First-principles data

## TiSnTe4 (space group I-4), Al substituting for Sn, 1 in 5
r²SCAN results
cell parameter a: 6.242 Å
unit cell dimension c: 11.41 Å
average distance from the dopant site to its 4 nearest neighbors: 2.639 Å
relative change in volume per atom: -1.909 %

## hexagonal La$_3$CrAlS$_7$ (space group P6$_3$), arsenic atom occupying a sulfur lattice site (AsS) (site 1 of 3), 1 in 14
r²SCAN results
cell parameter a: 10.24 Å
unit cell dimension c: 6.204 Å
d$_{avg}$ (doped site to nearest atom): 2.305 Å
relative change in volume per atom: 2.396 %

## orthorhombic MnGaAl (space group Amm2), iron atom occupying a manganese lattice site (FeMn), 1 in 12
r²SCAN results
cell parameter a: 4.302 Å
b-axis lattice constant: 5.248 Å
unit cell dimension c: 8.601 Å
average distance from the dopant site to its 10 nearest neighbors: 2.531 Å
relative change in volume per atom: -0.341 %

## NbMo3S4Se4 (space group Pmm2), Cl substituting for S (next to 3 Mo), 1 in 16
r2SCAN+D3(BJ) results
cell parameter a: 3.278 Å
b-axis lattice constant: 12.52 Å
unit cell dimension c: 5.673 Å
average distance from the dopant site to its 3 nearest neighbors: 2.487 Å
relative change in volume per atom: -0.376 %

## trigonal MoP (space group P3m1), lead atom occupying a molybdenum lattice site (PbMo), 1 in 18
r²SCAN results
cell parameter a: 3.278 Å
unit cell dimension c: 3.205 Å
average distance from the dopant site to its 6 nearest neighbors: 2.660 Å
relative change in volume per atom: 3.457 %

## cubic YRhZn$_4$ (space group F$\bar{4}$3m)
GGA-PBEsol results
cell parameter a: 7.134 Å
theoretical density: 8.293 g cm⁻³
mean nearest-neighbour distance: 2.650 Å
mean bond length at the Zn site for 6-fold coordination: 2.522 Å

## orthorhombic Zn$_2$VO$_4$ (space group Imma)
r²SCAN results
cell parameter a: 5.915 Å
b-axis lattice constant: 5.964 Å
unit cell dimension c: 8.380 Å

## monoclinic PdCu$_4$ (space group C2/m)
r²SCAN results
cell parameter a: 8.152 Å
b-axis lattice constant: 3.672 Å
unit cell dimension c: 5.764 Å

## trigonal MgZnO$_2$ (space group P3m1), silver atom occupying a magnesium lattice site (AgMg) (site 2 of 3), 1 in 9
r²SCAN results
cell parameter a: 3.286 Å
unit cell dimension c: 15.44 Å
average distance from the dopant site to its 4 nearest neighbors: 2.186 Å
relative change in volume per atom: 1.723 %

## tetragonal Ag$_3$AsS$_4$ (space group I$\bar{4}$2m), selenium atom occupying a sulfur lattice site (SeS), 1 in 32
HSE results
cell parameter a: 5.770 Å
unit cell dimension c: 11.15 Å
average distance from the dopant site to its 4 nearest neighbors: 2.585 Å
relative change in volume per atom: 0.322 %

## orthorhombic LaPS (space group Pnma), silicon atom occupying a phosphorus lattice site (SiP), 12.5% Si
r²SCAN results
cell parameter a: 5.762 Å
b-axis lattice constant: 5.648 Å
unit cell dimension c: 17.32 Å
average distance from the dopant site to its 2 nearest neighbors: 2.275 Å
relative change in volume per atom: 0.537 %

## MgMoN2 (space group P63/mmc), Cr substituting for Mo, 25% Cr
r²SCAN results
cell parameter a: 2.883 Å
unit cell dimension c: 10.44 Å
average distance from the dopant site to its 6 nearest neighbors: 2.040 Å
relative change in volume per atom: -2.566 %